Computed values

Formula & Space group & Functional & Result \\
\hline
SbPO$_{4}$ & Cm & HSE06 & volume 14.7 Å^3/atom \\
K$_{3}$RhAs & P4/nmm & PBEsol & crystal density 2.37 g/cm3; electronic DOS g(E$_{F}$) 0.59 per eV per atom \\